Simulation summary

formula; space group; case; functional; remark; result
Au₂Hg₂Y₂Zn; No. 1; -; DFT-PBEsol; -; volume per atom 20.9 A^3/atom
Cr3Si-type Nb₃Si; -; -2.4% biaxial strain in the (111) plane; DFT-PBEsol; -; "R(589 nm) 56.38 %; 589 nm refractive index 3.641; extinction coefficient κ (λ = 589 nm) 3.442; 193 nm refractive index 1.886; extinction coefficient κ (λ = 193 nm) 2.488"
Cu₃Nb; No. 225; -; RPA@r²SCAN; -; formation energy from the elements 0.09 eV atom⁻¹
Ge₅Se₇Sn₂; No. 166; +3% biaxial strain in the (0001) plane; DFT-PBEsol; -; "strain energy per atom 11.97 meV/atom; mean biaxial stress (tension positive) 2.781 GPa"
Al₂LaLi₃; No. 191; +1% uniaxial strain along [11-20]; DFT-HSE06; doubtful: the cells may differ in a second way, such as a distortion that only some of them made, so their differences needn't come from the stated change; N(E) within ~0.2 eV of E_F 0.512 states/eV per atom
Co₄Fe₂Pd; No. 160; -; MACE-MPA-0 (machine-learned potential); -; volume per atom 12.1 A^3/atom
PtTe₄Ti; No. 10; at 1.5 GPa; r²SCAN+rVV10; -; calculated bandgap energy 0.00 eV
PbTe₅Zn₄; No. 166; -; PET-OMAD-S (machine-learned potential); -; lowest zone-centre optic mode frequency (negative when imaginary) -29.63 cm^-1
InPbGaF6; P312; -; DFT-r2SCAN; -; volume per atom 18.2 A^3/atom
Ge₂In₃O₁₄Sr₃Ta; No. 150; -; DFT-r2SCAN; -; electron band mass 0.42 m_e
Ir₅MoRuTa; No. 25; -; mBEEF; -; N(E) within ~0.2 eV of E_F 0.440 states/eV per atom
GaIn₅P₄Sb₂; No. 25; +1.6% biaxial strain in the (010) plane; DFT-HSE06; -; calculated minimum vertical band gap 0.301 eV
C₂F₆Fe₆Si; No. 162; -; DFT (LDA); -; magnetic moment per atom 1.01 μB per atom
Cu₃Ni; No. 123; -; DFT-r2SCAN; -; "N(E) within ~0.2 eV of E_F 0.520 states/eV per atom; average Fermi velocity 5.382 10⁵ m/s"
PdS₂Se₂W; No. 164; -; DFT (LDA); doubtful: it includes the strain energy of another functional's geometry; formation energy from the elements -0.32 eV atom⁻¹
MoPd₈; No. 139; +1.5% biaxial strain in the (001) plane; MEAM (force field); -; volume per atom 14.9 A^3/atom